DFT results

Mg_Cu substitutional defect at the Σ5(210)[001] STGB in fcc Cu, 1 Mg per 0.14 nm² of GB, tension ⊥ GB, 0 K, fixed lateral cell, 30-site bicrystal, min. lateral size 3.6 Å, GB–GB distance 12 Å; DFT-r2SCAN; mean lateral stress at the peak normal stress (tension positive): 7.9 GPa; shear traction on the boundary plane at the peak normal stress: 0.0 GPa